crystal & symmetry & theory & result \\
\hline
ZrTiI5Br & Cm & r²SCAN+D3(BJ) & mean separation ⟨d⟩ between zirconium and its 8 closest neighbors 2.941 angstrom; mean separation ⟨d⟩ between titanium and its 8 closest neighbors 2.908 angstrom \\
Zr3TiSe4 & Fdd2 & DFT-r2SCAN & mean separation ⟨d⟩ between zirconium and its 8 closest neighbors 2.910 angstrom \\
HfZrMnSi$_{2}$ & C2/m & DFT-r2SCAN & mean separation ⟨d⟩ between zirconium and its 8 closest neighbors 2.887 angstrom \\